Calculated properties

Formula  Space group  System  Functional  Result
LuGe<sub>2</sub>TaO<sub>8</sub>  I-4, No. 82  S-for-O substitution (S<sub>O</sub>) (site 2 of 2), substitution level 1/16  HSE06  calculated largest gap near E<sub>F</sub> 3.800 eV; calculated energy gap between occupied and unoccupied states 3.800 eV
Ta2GeO6  Cc  -  DD-r²SCANH  calculated largest gap near E<sub>F</sub> 3.847 eV; calculated energy gap between occupied and unoccupied states 3.847 eV
CsSrBi  P4/nmm, No. 129  -  HSE06  calculated largest gap near E<sub>F</sub> 1.379 eV; calculated energy gap between occupied and unoccupied states 1.379 eV
ordered GaSe<sub>0.75</sub>S<sub>0.25</sub>  Pmc2<sub>1</sub>, No. 26  neutral Ga vacancy (V<sub>Ga</sub>) (site 2 of 4), cell size N<sub>atoms</sub> = 32  HISS  calculated largest gap near E<sub>F</sub> 1.178 eV; calculated energy gap between occupied and unoccupied states 0.117 eV; total spin magnetic moment of the cell 1 μB; maximum spin magnetic moment on a single atom 0.304 μB